Computed values

Q: What does WC give for a (110) film of Nb (about 12 Å thick, with Fe for the outermost Nb)?
A: The net magnetic moment is 0.9 μB/atom.

Task: estimate the DFT-PBEsol result for a neutral oxygen monovacancy (V_O) in anti-Ruddlesden-Popper Ca4Sb2O (35-atom supercell, referenced to the pure elements).
Answer: formation energy 6.4 eV

Task: estimate the DFT-PBEsol result for the (001) face of RuNiGe2 (P2_1) (14.2 Å slab).
Answer: surface energy 2.2 J/m2

Q: What does DFT-PBEsol give for the neutral cadmium self-interstitial (Cd_i) in ordered Cd0.25Hg0.75Se (P-42m) (biaxial ε∥ = -0.5% on (001), 32 atoms/cell)?
A: The largest shift of a host atom is 3.027 Å.

Q: What does PET-MAD-S 1.6 (machine-learned potential) give for bismuth substituting for arsenic (Bi_As) in NbSiAs (P4/nmm) (1/8 substitution)?
A: The substitution energy is 1.6 eV.

Task: estimate the r2SCAN+SOC result for Al substituting for Ge (site 1 of 2) in CuGaGe2O6 (R3) (1 in 8).
Answer: density of states within about 0.4 eV of the Fermi level 0.168 states/eV per atom

Q: What does DFT-PBE give for a sheet of AlGa5Se6?
A: The mean in-plane Young's modulus of the sheet is 66.05 N/m.

Q: What does DFT-PBE give for HfTi2Si3C6 (P31m) (remark: doubtful)?
A: The mean electron effective mass is 0.34 m_e.

Task: estimate the PW91 result for the (001) face of NaCl-type ScP (10.5 Å slab).
Answer: work function 4.4 eV

Q: What does DFT-PBEsol give for Cd5S2SeTe2 (R3m)?
A: The lowest optical phonon at the zone centre (negative if imaginary) is 19.73 cm⁻¹.

Task: estimate the PBE0 result for a neutral Ge-on-Si antisite (next to 4 Si) in GeSi2 (I-4m2) (30-atom cell).
Answer: calculated widest gap near the Fermi level 1.829 eV and calculated gap between filled and empty levels 1.829 eV

Q: What does PET-OMAD-S (machine-learned potential) give for CuPt-ordered In0.5Al0.5P (R3m)?
A: The volume is 23 Å³/atom.